[r2SCAN meta-GGA] hcp Ru(0001)–Si–Ru(0001) junction with 7 Si atoms per nm², written bottom/top, parallel close-packed rows (remark: an idealized interface; a lower structure may exist): mean Bader charge of the interlayer's Si atoms = 0.40 e, shortest Si-Ru distance = 2.52 Å